DFT results

Calculations on an In atom (bonded to 5 O at 2.05 to 2.23 Å) in amorphous InGaZnO4 of low density (5.24 g/cm³) (defect-free, quenched sample 3) with r²SCAN (remark: such values missed their lab check, which had only other elements; a learned potential made the glass) yield an indium-115 quadrupolar coupling C_Q of -265 MHz and a quadrupole asymmetry parameter η of 0.47.
Calculations on the second transition state in the aqueous cleavage of the Si-O bond of Si(OH)3-OH by HF2⁻ (3 further explicit waters, etchant at 1 mol/L, associative path; at this point: 2 H transfers) with ωB97M-V/SMD//B3LYP-D4 yield a WBI(Si–O_leaving) of 0.50, an IAO atomic charge at the Si centre of 1.91 e and a q_IAO(leaving O) of -0.83 e.
Calculations on hexagonal wurtzite Al0.75Sc0.25N having Be on 12.5% of its cation sites and compensating vacancies on 4.17% of its N sites (no applied stress, one SQS realization with cell contents Al30Sc12Be6N46, uniformly poled (one domain)) with HSE06 (remark: the same calculation in r2SCAN+rVV10 missed its lab check) yield a piezo coefficient d31 of -4.0 pm/V and a piezo coefficient d15 of -2.0 pm/V.
With DD-PBE0 on HSE06 geometries, we obtain for P on Al's site in α-Al2O3 in R-3c (charge +1, spin 1/2, about C3 symmetry, nucleus: Al with 6 O at 1.83 to 1.97 Å, 3.67 Å from the atom with the most spin, mean of 3 alike) (remark: this charge is never the stable one) a ²⁷Al quadrupolar coupling constant of -2.80 MHz and an integrated spin magnetization in the atom's Voronoi volume of 0.003 electrons.
Calculations on the reaction O-H* + HfCp(NMe2)3 → O-Hf(NMe2)3* + CpH (HfCp(NMe2)3 = (cyclopentadienyl)tris(dimethylamido)hafnium) on amorphous HfO2 with 6.7 OH per nm² (1.19 nm² cell) with rev-vdW-DF2//r²SCAN+rVV10 (remark: not checked against measurements; one patch of a glass that a learned potential made; other bonds change too) yield a reaction energy before product desorption, relative to the separated reactants of -0.72 eV, a reaction energy including product desorption, relative to the separated reactants of -0.32 eV and a product desorption energy of 0.40 eV.
Calculations on gaseous InCl2(OSiMe3) (name: dichloro(trimethylsiloxo)indium) with B2GP-PLYP-D3(BJ)//ωB97X-D3(BJ) (remark: not checked against measurements) yield a VIE of 10.26 eV, an adiabatic ionisation potential (AIP) of 9.10 eV, an EA_v of 0.92 eV, an adiabatic electron affinity E_ea of 2.25 eV and an anion vertical electron detachment energy (VEDE) of 3.49 eV.
Calculations on the gas-phase dissociative ionization e⁻ + CH2FCH2F → CH2FCH2⁺ (rearranged) + F + 2 e⁻ (parent molecule: 1,2-difluoroethane) with CCSD(T)//ωB97X-D3(BJ) yield a 0 K thermochemical limit for the reaction of 12.50 eV.
With PBEsol, we obtain for wurtzite AlN co-doped with Mg (16.7% of cation sites) and Ti (16.7% of cation sites) (single-domain (0001) epitaxial film, -2% biaxial strain, alloy modeled by one Al32Mg8Ti8N48 SQS) (remark: not checked against measurements) a second-order elastic constant C11 of 332 GPa, a second-order elastic constant C12 of 155 GPa, a second-order elastic constant C13 of 122 GPa, a second-order elastic constant C33 of 294 GPa and a second-order elastic constant C44 of 82 GPa.
With r²SCAN+rVV10, we obtain for nitrogen-deficient layered hexagonal Al0.75Sc0.25N (no buckling allowed) with Ca at a cation fraction of 18.8% compensated by vacancies at 6.25% of the nitrogen positions (no applied stress, one SQS realization with cell contents Al27Sc12Ca9N45) an effective coordination number of aluminum of 4.0, an average length of bonds to Al of 1.950 angstrom, an effective coordination number of calcium of 4.4, an average length of bonds to Ca of 2.321 angstrom, an effective coordination number of scandium of 4.6 and an average length of bonds to Sc of 2.120 angstrom.
With r²SCAN ΔSCF on r²SCAN+rVV10 geometries, we obtain for a surface N atom (bonded to 4 Ta, and to B of the adsorbate; 0.2 Å above the adsorbate-free surface's top heavy atom) beside reacted B2H6 (rearranged) on clean c-TaN(100) with a distorted structure (coverage = 0.65/nm2) (remark: its lab check passed, but had no case like this; the thin slab distorts; the surface is metastable, as it has a lower form; the slab is probably too thin, so it may be 0.4 eV off; other products may be lower) a N 1s BE (vs. E_F, one-point calibration to experiment) of 398.24 eV, a N 1s BE shift from the substrate signal of -0.18 eV, an initial-state N 1s chemical shift referenced to the substrate signal of -0.53 eV and a final-state (screening) contribution to the N 1s binding energy shift from the substrate line of 0.35 eV.
With RPBE-D3//r²SCAN+rVV10, we obtain for SnCl4 adsorbed on Si(100)-(2×1), with one Cl on each dimer atom (coverage 0.85 per nm², intact) (remark: not checked against measurements) an adsorbate binding energy E_b (more negative = stronger binding) of -0.28 eV.
Calculations on c-Ge (Fd-3m) at a substitutional Si doping level of 6.8×10²⁰ cm⁻³ (atomic fraction 1.56%) (periodic neutral impurities, r2SCAN lattice of the undoped host, spin-orbit coupling neglected, conduction band minimum taken at the L point) with r²SCAN (remark: not checked against measurements) yield an energy of the Γ valley above the CBM (undoped) of -0.062 eV, a doping-induced shift of the Γ valley relative to the conduction band edge of 0.020 eV, a conduction valley offset ΔE_Δ from the band edge at k/k_X = 0.81 in the undoped crystal of 0.346 eV and a change in E_valley − E_c on doping for the conduction valley at k = 0.81 ΓX of -0.013 eV.